Computed values

Formula & Space group & Method & Result \\
\hline
cubic Ta$_2$MoCo & Fm$\bar{3}$m, No. 225 & GGA-PBE & lowest optical phonon at the zone centre (negative if imaginary) 141.8 cm⁻¹ \\
cubic nickel diarsenide & Fm$\bar{3}$m, No. 225 & GGA-PBE & lowest optical phonon at the zone centre (negative if imaginary) 155.8 cm⁻¹ \\
Fe2PtNi & C2/m & PET-OMat-S (machine-learned potential) & lowest optical phonon at the zone centre (negative if imaginary) 115.3 cm⁻¹ \\
ordered Ba$_3$Si$_{0.5}$Ge$_{0.5}$I$_2$ & Fdd2, orthorhombic & SevenNet-0 (machine-learned potential) & lowest optical phonon at the zone centre (negative if imaginary) 21.23 cm⁻¹ \\
orthorhombic TiNiSi$_2$ & Pmmn, No. 59 & GGA-PBEsol & lowest optical phonon at the zone centre (negative if imaginary) 136.2 cm⁻¹ \\
orthorhombic CoPd$_2$Ni & Pmm2, No. 25 & GGA-PBEsol & lowest optical phonon at the zone centre (negative if imaginary) 122.2 cm⁻¹ \\
tetragonal Fe$_4$Ni & I4/m, No. 87 & EAM (force field) & lowest optical phonon at the zone centre (negative if imaginary) 210.0 cm⁻¹ \\
orthorhombic WRuO$_4$ & Cmmm, No. 65 & GGA-PBEsol & lowest optical phonon at the zone centre (negative if imaginary) 132.3 cm⁻¹ \\
tetragonal TiVC$_2$ & P4/mmm, No. 123 & GGA-PBEsol & lowest optical phonon at the zone centre (negative if imaginary) 291.5 cm⁻¹ \\
orthorhombic HgZn$_2$SeTe$_2$ & Imm2, No. 44 & GGA-PBEsol & lowest optical phonon at the zone centre (negative if imaginary) 28.79 cm⁻¹ \\
tetragonal ordered ZnS$_{0.8}$Te$_{0.2}$ & I$\bar{4}$m2, No. 119 & LDA & lowest optical phonon at the zone centre (negative if imaginary) 43.22 cm⁻¹ \\
monoclinic PtPdGeSi & P2$_1$/m, No. 11 & GGA-PBEsol & lowest optical phonon at the zone centre (negative if imaginary) 72.23 cm⁻¹ \\
rhombohedral ordered Ga$_{0.8}$Al$_{0.2}$Sb & R3m, No. 160 & PET-OMAD-S+D3(BJ) (machine-learned potential) & lowest optical phonon at the zone centre (negative if imaginary) 30.42 cm⁻¹ \\
trigonal Al$_2$NP & P3m1, No. 156 & PET-OMat-S (machine-learned potential) & lowest optical phonon at the zone centre (negative if imaginary) 149.1 cm⁻¹ \\
VTaC2 & P4/mmm & GGA-PBEsol & lowest optical phonon at the zone centre (negative if imaginary) 203.8 cm⁻¹ \\
hexagonal Sr$_2$PtAgAs$_2$ & P$\bar{6}$m2, No. 187 & PET-OMat-S (machine-learned potential) & lowest optical phonon at the zone centre (negative if imaginary) 51.84 cm⁻¹ \\
tetragonal SnSi$_2$CGe$_2$ & I$\bar{4}$m2, No. 119 & PET-OMAD-S (machine-learned potential) & lowest optical phonon at the zone centre (negative if imaginary) 63.45 cm⁻¹ \\
Sc2In2AlN5 & C2/m & PET-OMat-S (machine-learned potential) & lowest optical phonon at the zone centre (negative if imaginary) 105.2 cm⁻¹ \\
AgCuAl3 & P3m1 & GGA-PBEsol & lowest optical phonon at the zone centre (negative if imaginary) 94.31 cm⁻¹ \\
Ni2AlAs & Pmc21 & GGA-PBE & lowest optical phonon at the zone centre (negative if imaginary) 107.8 cm⁻¹ \\
rhombohedral chromium(III) telluride & R$\bar{3}$, No. 148 & PET-OMat-S (machine-learned potential) & lowest optical phonon at the zone centre (negative if imaginary) 77.86 cm⁻¹ \\
GaAlNP & P3m1 & GGA-PBEsol & lowest optical phonon at the zone centre (negative if imaginary) 108.7 cm⁻¹ \\
rhombohedral Cd$_5$SSe$_2$Te$_2$ & R3m, No. 160 & PET-MAD-S 1.6 (machine-learned potential) & lowest optical phonon at the zone centre (negative if imaginary) 23.91 cm⁻¹ \\
monoclinic Pb$_3$SnI$_8$ & P2/m, No. 10 & PBE+D3(BJ) & lowest optical phonon at the zone centre (negative if imaginary) 19.69 cm⁻¹; mean electronic relative permittivity 6.171; long-wavelength refractive index (mean over directions) 2.484 \\
rhombohedral InSbSeTe$_2$ & R3m, No. 160 & PET-OMAD-S+D3(BJ) (machine-learned potential) & lowest optical phonon at the zone centre (negative if imaginary) 51.11 cm⁻¹ \\
monoclinic molybdenum diphosphide & C2/m, No. 12 & PET-OMAD-S (machine-learned potential) & lowest optical phonon at the zone centre (negative if imaginary) 178.4 cm⁻¹ \\
orthorhombic Mn$_2$Fe$_3$ & Immm, No. 71 & MEAM (force field) & lowest optical phonon at the zone centre (negative if imaginary) 73.70 cm⁻¹ \\
tetragonal ordered Si$_{1.5}$Ge$_{0.5}$C & I$\bar{4}$m2, No. 119 & GGA-PBEsol & lowest optical phonon at the zone centre (negative if imaginary) 112.4 cm⁻¹ \\
monoclinic CuGaI$_4$ & C2/m, No. 12 & PBE+D3(BJ) & lowest optical phonon at the zone centre (negative if imaginary) 34.17 cm⁻¹ \\
tetragonal TiTaNbC$_3$ & I4mm, No. 107 & MACE-MPA-0 (machine-learned potential) & lowest optical phonon at the zone centre (negative if imaginary) 144.5 cm⁻¹ \\
trigonal InGa$_2$AlSb$_4$ & P3m1, No. 156 & GGA-PBEsol & lowest optical phonon at the zone centre (negative if imaginary) 28.70 cm⁻¹ \\
orthorhombic Ru$_2$PtNi & Pmmm, No. 47 & optB88-vdW & lowest optical phonon at the zone centre (negative if imaginary) 122.9 cm⁻¹ \\